Simulation summary

When La4Bi3Te (space group P2/c) is calculated with mBEEF, the density of states within about 0.4 eV of the Fermi level is 0.387 states/eV per atom.